| compound | space group | case | theory | remark | result |
|---|---|---|---|---|---|
| Hf2Si2W | P4/mbm, no. 127 | - | PBEsol | - | bulk modulus B 192 GPa |
| GeS2 | I-42d, no. 122 | In_Ge, 1 in every 16 substituted | r2SCAN | - | ΔE_sub 0.8 eV |
| OZr3 | - | (11-20)-oriented film, ~11 Å thick | r2SCAN | - | DOS near E_F (about ±0.2 eV) 0.750 states/eV per atom |
| F6HgNa3 | R3, no. 146 | - | r2SCAN | - | cell length a 5.732 Å; cell parameter along the c axis 15.04 Å |
| NaS2Sc | R-3m, no. 166 | - | SevenNet-l3i5 (machine-learned potential) | - | formation energy per atom -1.8 eV atom⁻¹ |
| Ga2Te5 | I4/m, no. 87 | W_Te (4-fold site), 1 in every 20 substituted | LDA | - | total spin magnetic moment of the cell 4 μB; max. atomic spin moment m_s 2.335 μB |
| Cu2GeS3 | Imm2, no. 44 | Pb_Cu, 1 in every 10 substituted | PBEsol | - | ΔE_sub 1.2 eV |
| HfTiNbN3 | P3m1 | (11-20) surface, 6.2 Å film | HSE06 | doubtful: it includes the strain energy of another functional's geometry | specific surface energy 2.6 J/m² |
| Zr2TiTe6 | C2/m | - | rVV10 | - | bulk modulus B 31 GPa |
| In2NbRh4V3 | Amm2, no. 38 | - | OFR2 | doubtful: it includes the strain energy of another functional's geometry | formation energy per atom -0.4 eV atom⁻¹ |
| Fe4PdPt2 | Cm, no. 8 | - | PBEsol+DMFT | - | long-time d-shell moment in the paramagnet (maximum over sites) 2.547 μB; highest instantaneous on-site magnetic moment of the d electrons 2.788 μB |
| Au3Zr | Pmmn, no. 59 | - | PBEsol | - | DOS near E_F (about ±0.4 eV) 0.449 states/eV per atom |
| CCl2Lu2 | C2/m, no. 12 | - | rev-vdW-DF2 | - | cell length a 6.202 Å; b-axis length 3.581 Å; cell parameter along the c axis 9.282 Å; crystal density 7.154 g/cm3; average nearest-neighbor distance 2.540 Å; avg. distance from C to its 6 NNs 2.438 Å |
| FeCo2Pt | P4/mmm | Pd substituting for Co, 1 in 16 | r2SCAN-L | - | DOS near E_F (about ±0.4 eV) 0.852 states/eV per atom; spin polarisation of the electronic states near the Fermi level -54.81 %; total spin magnetic moment of the cell 51.57 μB; max. atomic spin moment m_s 2.896 μB |
| CoCsS2 | Immm, no. 71 | Sb_S (site 1 of 2), 1 in every 16 substituted | PBEsol | - | DOS near E_F (about ±0.4 eV) 0.797 states/eV per atom; spin polarisation of the electronic states near the Fermi level -9.60 %; total spin magnetic moment of the cell 4.757 μB; max. atomic spin moment m_s 0.483 μB |
| Co4Pt3(100) | I4/mmm, no. 139 | 6.6 Å thick film | r2SCAN | - | WF 4.7 eV |
| AlGa2(001) | P4/mmm, no. 123 | 6.1 Å thick film | PBEsol | - | theoretical bandgap energy 0.0 eV |
| Ti2TaSi2 | P4/mbm | (100) surface, 10.0 Å film | MS1 | doubtful: it includes the strain energy of another functional's geometry | specific surface energy 2.8 J/m² |
| Ga6Ir4Y | - | (001)-oriented film, thickness ≈ 9 Å, indices referred to the ordered cell, Al substituted for the outermost Ga | r2SCAN | - | WF 4.5 eV |
| BaKSb(11-20) | P63/mmc, no. 194 | 8.9 Å thick film | WC | - | E_vac − E_VBM 2.7 eV |
| GaPtSr | P-6m2, no. 187 | Cd_Ga, 1 in every 8 substituted | r2SCAN | - | DOS near E_F (about ±0.4 eV) 0.547 states/eV per atom |
| N2SiSnTi4 | P-6m2, no. 187 | P_N, 1 in every 8 substituted | r2SCAN | - | DOS near E_F (about ±0.4 eV) 0.587 states/eV per atom |
| Al2CaCu2 | I4/mmm, no. 139 | neutral v_Cu (4-fold site), supercell of 30 atoms | HISS | - | DOS near E_F (about ±0.4 eV) 0.362 states/eV per atom |
| S2Se2TiZr | P2/m, no. 10 | nanosheet, 1 monolayer | LDA | - | WF 5.7 eV |